r²SCAN predicts that Ti8VSb2 (Immm) has a mean atoms-in-molecules (AIM) charge on Ti of 0.58 e, a mean atoms-in-molecules (AIM) charge on V of -0.91 e and a mean atoms-in-molecules (AIM) charge on Sb of -1.87 e.
r²SCAN predicts that AuCuZr₂ (Pmma, no. 51) has a mean atoms-in-molecules (AIM) charge on Cu of -0.59 e and a mean atoms-in-molecules (AIM) charge on Au of -1.22 e.
r²SCAN predicts that GdOsB2 (Pnma) has a mean atoms-in-molecules (AIM) charge on Gd of 1.53 e, a mean atoms-in-molecules (AIM) charge on Os of -0.49 e and a mean atoms-in-molecules (AIM) charge on B of -0.52 e.
r²SCAN gives ZnLi₄Se₃ (Cc, no. 9) a mean atoms-in-molecules (AIM) charge on Li of 0.88 e, a mean atoms-in-molecules (AIM) charge on Zn of 0.78 e and a mean atoms-in-molecules (AIM) charge on Se of -1.44 e.
r²SCAN+U predicts that Fe₂CaNaSi₄O₁₂ (P1, no. 1) has a mean atoms-in-molecules (AIM) charge on Na of 0.89 e, a mean atoms-in-molecules (AIM) charge on Ca of 1.63 e, a mean atoms-in-molecules (AIM) charge on Fe of 1.77 e, a mean atoms-in-molecules (AIM) charge on Si of 3.32 e and a mean atoms-in-molecules (AIM) charge on O of -1.61 e.
r²SCAN+rVV10 predicts that C₅H₉GdN₂O₈ (C222₁, no. 20) has a mean atoms-in-molecules (AIM) charge on N of -1.34 e, a mean atoms-in-molecules (AIM) charge on H of 0.28 e, a mean atoms-in-molecules (AIM) charge on Gd of 2.31 e, a mean atoms-in-molecules (AIM) charge on C of 1.64 e and a mean atoms-in-molecules (AIM) charge on O of -1.29 e.
r²SCAN gives Zn₂Sr (P6/mmm, no. 191) a mean atoms-in-molecules (AIM) charge on Sr of 1.35 e and a mean atoms-in-molecules (AIM) charge on Zn of -0.67 e.
r²SCAN+U predicts that FeHgF₆ (P1̄, no. 2) has a mean atoms-in-molecules (AIM) charge on Hg of 1.42 e, a mean atoms-in-molecules (AIM) charge on Fe of 2.24 e and a mean atoms-in-molecules (AIM) charge on F of -0.61 e.
r²SCAN gives HgAg₂SiSe₂S₂ (Fmm2, no. 42) a mean atoms-in-molecules (AIM) charge on Ag of 0.40 e, a mean atoms-in-molecules (AIM) charge on Hg of 0.54 e, a mean atoms-in-molecules (AIM) charge on Si of 2.43 e, a mean atoms-in-molecules (AIM) charge on Se of -0.82 e and a mean atoms-in-molecules (AIM) charge on S of -1.06 e.
r²SCAN predicts that AuMo₂Ti₃ (P4/mmm, no. 123) has a mean atoms-in-molecules (AIM) charge on Ti of 1.19 e, a mean atoms-in-molecules (AIM) charge on Mo of -1.09 e and a mean atoms-in-molecules (AIM) charge on Au of -1.38 e.
r²SCAN predicts that FrMgPO₄·6H₂O (F4̄3m, no. 216) has a mean atoms-in-molecules (AIM) charge on Fr of 0.92 e, a mean atoms-in-molecules (AIM) charge on Mg of 1.79 e, a mean atoms-in-molecules (AIM) charge on H of 0.65 e, a mean atoms-in-molecules (AIM) charge on P of 3.86 e and a mean atoms-in-molecules (AIM) charge on O of -1.43 e.
r²SCAN+rVV10 predicts that BaFrSb (Pnma, no. 62) has a mean atoms-in-molecules (AIM) charge on Fr of 0.63 e, a mean atoms-in-molecules (AIM) charge on Ba of 1.24 e and a mean atoms-in-molecules (AIM) charge on Sb of -1.87 e.